In-Ga-O in the amorphous phase (In:Ga at. ratio 1:1), Ga atom (bonded to 5 O; 3.55 Å from the defect) at an O vacancy (charge +2; the missing O was bonded to 2 In and 1 Ga; nearest metals In at 1.9 Å, In at 2.3 Å, Ga at 2.6 Å, Ga at 3.1 Å and In at 3.2 Å) by LAK on r2SCAN geometries (remark: such values missed their lab check; a learned potential made the glass) => nuclear quadrupole coupling constant C_Q of ⁷¹Ga -19.4 MHz
In-Ga-Zn oxide (amorphous, 2:1:1 metal atomic ratio), O atom (bonded to 2 In and 2 Zn; 3.79 Å from the defect) at an O vacancy with one H 2.1 Å away (charge -1; as H on metal; the missing O was bonded to 2 In and 1 Ga; the metals nearest to the vacant site are Ga at 1.5 Å, In at 1.7 Å, In at 2.3 Å, Ga at 3.8 Å and In at 3.9 Å) by r2SCAN (remark: such values missed their lab check; a learned potential made the glass; metals trap two of the electrons, and in HSE06 such forms are almost never as stable as charge +1) => ¹⁷O NMR quadrupolar coupling parameter C_Q 4.31 MHz, η (EFG) 0.36
oxygen interstitial near the heterointerface of an amorphous Al2O3 film on amorphous SiO2, d = 4.7 Å from interface 1 into a-Al2O3, first shell: 2 Al / 1 O (charge +1), 3 Al (charge -2) by HSE06 (remark: one site in one model) => total spin magnetic moment (q = -1) 1 μ_B, minimum bond length at the O atom (O–Al bond), charge state -1 1.917 Å, q_IAO(O), charge state -1 -0.54 e, highest Hirshfeld atomic spin density, on O, q = -1 0.64 μ_B
Ga-Zn-O in the amorphous phase (Ga:Zn at. ratio 2:1), O atom (of a hydroxyl; neighbours Zn at 2.03 Å (which has 4 O), Ga at 2.09 Å (5 O), Zn at 2.09 Å (4 O); H at 0.973 Å; 0.97 Å from the defect) at interstitial H (charge +1; as a hydroxyl; nearest metals Ga at 2.3 Å, Zn at 2.5 Å, Zn at 2.5 Å, Ga at 2.9 Å and Ga at 3.1 Å) by r2SCAN (remark: not checked against measurements; a learned potential made the glass; without the cell's charged background, about 0.2 eV higher per unit of positive charge; with the core hole its sign may differ) => ΔEB(O 1s, initial state) with respect to the pristine-film O average 1.35 eV, ΔEB(O 1s, initial state) with respect to the same site in the defect-free cell 2.11 eV
Si(100)-(2×1), with one H on each dimer atom, after 6.8 exchanges per nm² of H for Cl, one impact of a neutral 25 eV Ar atom, incident along the normal, on a line that passes 1.95 Å from Cl 1.9 Å above the top and 1.23 Å from Si 2.5 Å below the top, slab at 0 K, depths below the host's highest atom, negative above it by r2SCAN molecular dynamics (remark: one trajectory, not a mean) => instantaneous penetration depth of the projectile at 1.2 fs -5.06 Å, instantaneous penetration depth of the projectile at 7.1 fs -4.41 Å, instantaneous penetration depth of the projectile at 13 fs -3.76 Å, instantaneous penetration depth of the projectile at 19.1 fs -3.11 Å, instantaneous penetration depth of the projectile at 25.5 fs -2.47 Å, instantaneous penetration depth of the projectile at 32.3 fs -1.83 Å
hydroxylated wurtzite ZnO(0001), with 5.6 bridging OH per nm², C atom (in C2H5; bonded to 2 H and C, and to Zn of the surface) of reacted AlEt3 (split into C4H10Al (on O) and C2H5 (on Zn)), coverage 0.92 per nm² by r2SCAN ΔSCF on r2SCAN+rVV10 geometries (remark: not checked against measurements; the slab has an unscreened polarization field; other products may be lower) => C 1s binding energy shift relative to C bonded to 2 H, C and Al in gas-phase triethylaluminum -2.87 eV, C 1s ΔBE (initial state) relative to C bonded to Al, C and 2 H in gaseous AlEt3 -1.25 eV, screening part of the C 1s shift with respect to C bonded to 2 H, C and Al in gaseous triethylaluminium -1.62 eV
HfZrO4 (space group #7), nearest-neighbor V_O–Si_Hf pair, on the O sublattice with 2 Hf and 1 Zr neighbours, average bond length 2.11 Å, total magnetization 1 μB for q = +1 and 0 μB for q = 0, in a metastable structure at q = +1 by r2SCAN (remark: it has rearranged away from the named sites; one charge is never the lowest (negative U); such barriers missed their lab check, and real ones can be far lower) => ΔEb for electron capture, q = +1 (classical, from potential energy curves along the configuration coordinate) 0.24 eV, electron capture barrier from Marcus theory (initial charge state +1) 0.22 eV
hydroxylated (-111) surface of monoclinic HfO2, bearing 2.3 terminal and 2.3 bridging OH groups per square nanometre, reaction O-H* + Mn(iPr-amd)2 → O-Mn(iPr-amd)* + HiPr-amd (first ligand exchange; iPr-amd = N,N'-diisopropylacetamidinato), surface supercell of 1.31 nm² by HSE06-D3(BJ)//r2SCAN+rVV10 (remark: r2SCAN+rVV10 missed its lab check on barriers; a barrierless path may exist) => ΔE‡_overall, largest rise from any state to a subsequent one, desorption step included 1.12 eV
Mo (space group Im-3m), Ru-Cl pair (Ru on Mo's site and Cl on Mo's site), 108-site supercell, 4.76 Å apart, on lattice sites 4.46 Å apart, sharing no host neighbours by PBEsol on rescaled r2SCAN geometries (remark: the same calculation in r2SCAN missed its lab check on indium's pairs in Cu and Ag) => binding energy (positive for attraction) 0.041 eV
In-Ga-Zn oxide (amorphous, 2:3:1 metal atomic ratio), O atom (bonded to 1 In and 2 Ga; to 2 In and 2 Ga without the defect; 2.67 Å from the defect) at interstitial H (charge +1; as a hydroxyl; nearest metals Ga at 2.5 Å, In at 2.6 Å, Zn at 2.7 Å, In at 2.8 Å and Ga at 2.8 Å) by r2SCAN (remark: not checked against measurements; a learned potential made the glass; without the cell's charged background, about 0.2 eV higher per unit of positive charge; with the core hole its sign may differ) => ΔEB(O 1s, initial state) with respect to the pristine-film O average 0.24 eV, ΔEB(O 1s, initial state) with respect to the same site in the defect-free cell -0.35 eV
α-cristobalite SiO2(101) surface with 4.9 single silanol groups per nm², band of the bend of OH bonded to Si (mixed with the Si-O stretch of OH bonded to Si; motion of the slab's own bonds; one mode per cell) at the reacting site after the step O-HfCl3* + H → O-HfCl2* + HCl (earlier: HfCl4 binds at O-H and loses Cl as HCl), simulation cell of 1.6 nm² by r2SCAN+rVV10 (remark: not checked against measurements; the product may have lower forms) => out-of-plane IR intensity per cell 4.8 km/mol
the gas-phase dissociative electron attachment e⁻ + TeMe(NiPr2) → TeMe + NiPr2⁻ by r2SCAN-D4//ωB97X-D3(BJ) (remark: not checked against measurements) => thermodynamic threshold (T = 0 K) 0.79 eV